formula & system & method & remark & result \\
\hline
F-43m AlP containing 3.8×10²⁰ cm⁻³ of Si_Al defects (1.56% of Al sites) & periodic dopants in the neutral charge state, lattice vectors of the r2SCAN-relaxed undoped host, spin-orbit effects omitted & r2SCAN & not checked against measurements & rigid-band Fermi level above the CBM of the pristine host at the same electron density 0.234 eV; D(E$_{F}$) for rigid bands of the pure host at matched electron density 2.7e+21 per eV per cm³ \\
substitutionally Cl-doped w-CdS (P6₃mc), Cl_S at 2.78% site fraction of the S sublattice, 5.5×10²⁰ cm⁻³ & periodically arranged neutral impurities, cell dimensions from r2SCAN+rVV10 for the undoped crystal, no spin-orbit interaction & r2SCAN & not checked against measurements & E$_{F}$ − E$_{C}$ (undoped host with the same number of electrons in jellium) 0.950 eV \\
Ce-doped Zn$_{2}$SnO$_{4}$ (P$_{4122}$), 12.5% Ce_Zn, 3.1×10²¹ cm⁻³ & neutral dopants periodically arranged on sites with 4-fold oxygen coordination, undoped lattice constants from r2SCAN, SOC omitted & HSE06 on r2SCAN geometries & not checked against measurements & E$_{F}$ − E$_{C}$ (undoped host with the same number of electrons in jellium) 2.056 eV \\
wurtzite CdS (P63mc) with In on 2.78% of the Cd sites (5.5×10²⁰ cm⁻³) & periodic array of neutral dopants, at the undoped r2SCAN+rVV10 lattice, no spin-orbit coupling & LAK on r2SCAN geometries & not checked against measurements & Fermi level relative to the conduction band minimum 0.848 eV \\